Crystal & Space group & System & Functional & Remark & Classical capture barrier from the configuration-coordinate curves (electron capture at charge 0) [eV] & Marcus capture barrier (electron capture at charge 0) [eV] \\
\hline
monoclinic HfO2 & P21/c & Zr on Hf's site next to a vacancy of O, on the O site with 4 Hf neighbours at a mean 2.20 Å, net spin 0 μB at charge 0 and 1 μB at charge -1 & HISS & such barriers missed their lab check, and real ones can be far lower & 0.00 & 0.01 \\